Simulation summary

CoAl3 (R-3m), (11-20) surface, 8.4 Å film by EAM (force field) → surface energy 1.82 J/m²
orthorhombic AlTiAs (Fdd2, no. 43), (010) facet, d_slab = 11.1 Å by PW91 (remark: doubtful: it includes the strain energy of another functional's geometry) → surface energy 1.46 J/m²
ZrTiC2 (Pmmn), (010) surface, 4.5 Å film by r2SCAN (remark: doubtful: it includes the strain energy of another functional's geometry) → surface energy 1.68 J/m²
monoclinic HgSb4 (P2_1/c, no. 14), (001) facet, d_slab = 14.3 Å by PBE → surface energy 0.38 J/m²
orthorhombic NiCoB2 (Amm2, no. 38), (010) facet, d_slab = 5.7 Å by PET-OMat-S (machine-learned potential) → surface energy 2.73 J/m²
tetragonal Sr2Cs5Sb3 (I4/mmm, no. 139), (100) facet, d_slab = 5.9 Å by PBEsol → surface energy 0.22 J/m²
MgCd4Se2Te3 (I-4m2), (100) surface, 6.7 Å film by MACE-MPA-0 (machine-learned potential) → surface energy 0.24 J/m²
orthorhombic PtIrGe2 (Pmn2_1, no. 31), (100) facet, d_slab = 7.4 Å by PBEsol → surface energy 1.78 J/m²
hcp copper, (0001) facet, d_slab = 16.6 Å by PBE (remark: doubtful: it includes the strain energy of another functional's geometry) → surface energy 1.25 J/m²; vs measured: Cu (Fm-3m): mean surface energy 1.65 J/m² (solid-vapor)
tetragonal In3P2Sb (I-4m2, no. 119), (100) facet, d_slab = 6.5 Å by PET-OMat-S (machine-learned potential) → surface energy 0.48 J/m²
cubic disilver oxide (Pn-3m, no. 224), (111) facet, d_slab = 10.9 Å by LDA (remark: doubtful: it includes the strain energy of another functional's geometry) → surface energy 0.76 J/m²
trigonal ZrHf2C3 (P-3m1, no. 164), (10-10) facet, d_slab = 8.6 Å by PBE → surface energy 3.86 J/m²
orthorhombic PtCeSi2 (Cmcm, no. 63), (001) facet, d_slab = 8.5 Å by MACE-MPA-0 (machine-learned potential) → surface energy 1.15 J/m²
trigonal GeC5 (P3m1, no. 156), (11-20) facet, d_slab = 5.5 Å by rev-vdW-DF2 (remark: doubtful: it includes the strain energy of another functional's geometry) → surface energy -0.95 J/m²
rhombohedral HfBaN2 (R3m, no. 160), (11-20) facet, d_slab = 3.6 Å by PBEsol → surface energy 0.56 J/m²
gamma-CuTi (P4/nmm, no. 129), (110) facet, d_slab = 8.8 Å by PBE → surface energy 1.79 J/m²
hexagonal Ag3Au (P6_3/mmc, no. 194), (0001) facet, d_slab = 7.0 Å by PET-MAD-S 1.6 (machine-learned potential) → surface energy 0.91 J/m²
MoP2 (Cmc21), (010) surface, 22.3 Å film by LDA (remark: doubtful: it includes the strain energy of another functional's geometry) → surface energy 1.69 J/m²
orthorhombic IrMnB4 (Pmm2, no. 25), (110) facet, d_slab = 7.3 Å by PET-OMat-S (machine-learned potential) → surface energy 1.77 J/m²
trigonal Cd2MgS2Se (P3m1, no. 156), (11-20) facet, d_slab = 8.4 Å by PBE → surface energy 0.37 J/m²
monoclinic NbLaBa2O6 (C2/m, no. 12), (010) facet, d_slab = 12.3 Å by SevenNet-0 (machine-learned potential) → surface energy 0.85 J/m²
cotunnite-type barium dihydride, (001) facet, d_slab = 3.9 Å by r2SCAN (remark: doubtful: it includes the strain energy of another functional's geometry) → surface energy 0.50 J/m²
FeB-type NiY, (001) facet, d_slab = 8.1 Å by PBEsol → surface energy 1.46 J/m²
CuAu-type BiNa, (110) facet, d_slab = 7.2 Å by PBE+D3 → surface energy 0.55 J/m²